First-principles data

PBEsol run on W2Rh2C (R-3m, No. 166), (0001) plane strained biaxially by -2.25%, remaining dimensions unchanged finished: average nearest-neighbour interatomic distance = 2.321 angstrom, shortest C nearest-neighbour distance = 2.108 angstrom, d_max from C to its first coordination shell = 2.108 angstrom
LDA run on HfZrNbN3 (Imm2, No. 44), -2% axial strain in the [100] direction finished: density of states within about 0.2 eV of the Fermi energy = 0.327 states/eV per atom
PBEsol run on Ti4Al2CO (P-3m1, No. 164) finished: calculated electronic band gap = 0.00 eV
PET-OMAD-S (machine-learned potential) run on YGa3N4 (Pm-3m, No. 221) finished: enthalpy of formation = -0.38 eV atom⁻¹